{"compound": "trigonal La2Fe3", "space_group": "P-3m1", "method": "PBEsol", "C13 [GPa]": 10.44, "C33 [GPa]": 27.32, "C44 [GPa]": 5.50, "maximum local spin moment [Bohr magnetons]": 1.644, "ν (Hill average)": 0.287}
{"compound": "tetragonal LaScTiIr2", "space_group": "I-4m2", "method": "MACE-MPA-0 (machine-learned potential)", "lowest zone-center optical phonon frequency (negative if imaginary) [1/cm]": 64.13}
{"compound": "marcasite-type osmium ditelluride(010) surface", "system": "6.4 Å thin film", "method": "HSE06", "remark": "doubtful: it includes the strain energy of another functional's geometry", "surface energy γ [J/m2]": 1.20}
{"compound": "tetragonal Hf3Fe2Cu(110) surface", "space_group": "P4/mmm", "system": "10.9 Å thin film", "method": "PBEsol", "work function Φ [eV]": 4.22}
{"compound": "zircon-type scandium orthoarsenate(110) surface", "system": "9.5 Å thin film", "method": "r2SCAN", "theoretical VBM–CBM gap [eV]": 4.07}
{"compound": "rhombohedral AuAlS2", "space_group": "R-3m", "method": "r2SCAN+SOC", "theoretical maximum gap around the Fermi energy [eV]": 1.935, "theoretical E_gap (HOMO-LUMO) [eV]": 1.935}
{"compound": "tetragonal CaZrIr2Al", "space_group": "I-4m2", "method": "HSE06", "electronic DOS in a window of about ±0.2 eV centered on the Fermi energy [states/eV per atom]": 0.375}
{"compound": "tetragonal BaMg8Al4", "space_group": "I4/mmm", "system": "neutral point defect V_Mg (10-fold site), 52-site supercell", "method": "HISS", "electronic DOS in a window of about ±0.4 eV centered on the Fermi energy [states/eV per atom]": 0.338}
{"compound": "rhombohedral Y2Se3 (diyttrium triselenide)", "space_group": "R-3c", "system": "(10-11) face, 8.8 Å thin film", "method": "MACE-MPA-0 (machine-learned potential)", "surface energy γ [J/m2]": 0.25}
{"compound": "hexagonal TaRh3(0001) surface", "space_group": "P63/mmc", "system": "8.8 Å thin film", "method": "PBEsol", "surface energy γ [J/m2]": 2.71}
{"compound": "rhombohedral HfZr3Ir2Ga6", "space_group": "R3m", "method": "r2SCAN", "electronic DOS in a window of about ±0.4 eV centered on the Fermi energy [states/eV per atom]": 0.574, "Hf2IrGa3–Zr2IrGa3 mixing energy (R-3m endmembers as reference) [meV atom⁻¹]": 0.641}
{"compound": "monoclinic LaAu7Zn5", "space_group": "C2", "system": "point defect Pt_Au (next to 9 Au, 1 La and 4 Zn), 1 of 14 replaced", "method": "r2SCAN", "a-axis length [Å]": 10.49, "cell length b [Å]": 9.161, "lattice parameter c [Å]": 5.292, "⟨d⟩ from the doped site to its 14 NNs [Å]": 3.035, "ΔV_atom/V_atom [%]": -0.577}
{"compound": "orthorhombic KLiO(110) surface", "space_group": "Cmce", "system": "12.8 Å thin film", "method": "GAM", "EA [eV]": 1.31}
{"compound": "rhombohedral Sn3GeSi10", "space_group": "R3m", "system": "neutral point defect V_Sn (site 1 of 3), vs. pure elements, 42 atoms/cell", "method": "rev-vdW-DF2", "remark": "doubtful: it includes the strain energy of another functional's geometry", "formation energy E_f [eV]": 0.89}
{"compound": "orthorhombic GeSi8C3", "space_group": "Pmm2", "system": "neutral point defect Si_C (next to 1 C), 24-site supercell", "method": "r2SCAN-L", "electronic DOS in a window of about ±0.4 eV centered on the Fermi energy [states/eV per atom]": 0.075}
{"compound": "monoclinic Ti3VPd8", "space_group": "C2/m", "method": "optPBE-vdW", "remark": "doubtful: it includes the strain energy of another functional's geometry", "VPd2–TiPd2 mixing energy (Immm endmembers as reference) [meV atom⁻¹]": 5.456}
{"compound": "tetragonal CeCuOS", "space_group": "P4/nmm", "system": "neutral point defect V_O, 32-site supercell", "method": "PBEsol", "average outward breathing displacement of the defect's nearest neighbours [Å]": 0.074, "maximum host-atom displacement [Å]": 0.081}
{"compound": "K3Cl2I", "space_group": "P-3m1", "method": "r2SCAN", "V/N [Å³/atom]": 35.2}
{"compound": "Ru (elemental ruthenium)", "system": "(10-11) face, 10.2 Å thin film", "method": "EAM (force field)", "surface energy γ [J/m2]": 2.98}
{"compound": "tetragonal CmCdO2", "space_group": "P4/mmm", "method": "WC", "total magnetic moment per atom [Bohr magnetons per atom]": 1.70}
{"compound": "orthorhombic Pd4Au5(001) surface", "space_group": "Immm", "system": "11.9 Å thin film", "method": "r2SCAN", "electronic DOS in a window of about ±0.2 eV centered on the Fermi energy [states/eV per atom]": 0.607}
{"compound": "Mg2Ag3In", "space_group": "P-3m1", "system": "(11-20) surface, 9.4 Å film", "method": "LDA", "remark": "doubtful", "electronic DOS in a window of about ±0.2 eV centered on the Fermi energy [states/eV per atom]": 0.403}
{"compound": "melilite-type Sr2CdGe2OS6", "method": "r2SCAN", "average electron effective mass [m_0]": 0.28}
{"compound": "rhombohedral Ba2MgAu6Si(11-20) surface", "space_group": "R-3m", "system": "10.1 Å thin film", "method": "vdW-DF3-opt1", "remark": "doubtful: it includes the strain energy of another functional's geometry", "surface energy γ [J/m2]": 0.77}
{"compound": "trigonal SrCa2O3(10-10) surface", "space_group": "P-3m1", "system": "9.0 Å thin film", "method": "HSE06", "surface energy γ [J/m2]": 1.94}
{"compound": "monoclinic Hf2ZrC3", "space_group": "C2/m", "system": "neutral point defect V_C (next to 3 Hf and 3 Zr), 24-site supercell", "method": "HSEsol", "electronic DOS in a window of about ±0.4 eV centered on the Fermi energy [states/eV per atom]": 0.161}
{"compound": "Ti2Rh", "space_group": "I4/mmm", "system": "(001) surface, 9.7 Å film", "method": "r2SCAN-L", "electronic DOS in a window of about ±0.2 eV centered on the Fermi energy [states/eV per atom]": 1.501}
{"compound": "FeRhCo2N", "space_group": "P2/m", "system": "O substituting for N, 1 in 6", "method": "r2SCAN", "a-axis length [Å]": 3.747, "cell length b [Å]": 3.745, "lattice parameter c [Å]": 3.888, "⟨d⟩ from the doped site to its 6 NNs [Å]": 1.937, "ΔV_atom/V_atom [%]": 0.418}
{"compound": "tetragonal HfNbAg(100) surface", "space_group": "P4/nmm", "system": "8.5 Å thin film", "method": "HSE06", "theoretical VBM–CBM gap [eV]": 0.00}
{"compound": "trigonal Zr2Ta2Se7S", "space_group": "P3m1", "system": "long dopant–dopant distance", "method": "HISS", "electronic DOS in a window of about ±0.4 eV centered on the Fermi energy [states/eV per atom]": 0.285}
{"compound": "PtSSe", "system": "sheet", "method": "PBEsol", "ionization energy [eV]": 5.91}
{"compound": "tetragonal Ti4IrCu(110) surface", "space_group": "P4/mmm", "system": "8.5 Å thin film", "method": "r2SCAN+SOC", "electronic DOS in a window of about ±0.2 eV centered on the Fermi energy [states/eV per atom]": 0.910}